When Ta3NbV2N6 (space group P321) (+1.6% biaxial strain in the (0001) plane, other dimensions held) is calculated with PET-OMat-S (machine-learned potential), the E_strained − E_unstrained is 11.97 meV/atom and the average in-plane stress (tensile positive) is 10.43 GPa.